Formula & Symmetry & Functional & Atomic volume [A^3/atom] \\
\hline
K4LiCuAsSb & Cm & HSE06 & 31.8 \\